| Compound | Symmetry | Method | Calculated band gap [eV] |
|---|---|---|---|
| In2TeO6 | P312, no. 149 | DFT-HSE06 | 2.69 |
| MgPdZn2 | I4/mmm, no. 139 | DFT-r2SCAN | 0.00 |